Calculated properties

Task: estimate the HSE06 ΔSCF result for a Hf atom (bonded to 7 O at 2.06 to 2.25 Å; 2.7 Å from the defect's centre; 4.1 Å into the monoclinic HfO2 from the interface) at interstitial H (charge +1; 5.6 Å into the monoclinic HfO2 from the interface) in a stack of monoclinic HfO2(001) on amorphous SiO2 (remark: atoms' shifts narrowly missed their lab check; one small model of the interface; the frozen core made Hf's shifts 21% too large in test molecules).
Answer: Hf 4f core-level shift (CLS) referenced to the same atom in the defect-free cell 0.43 eV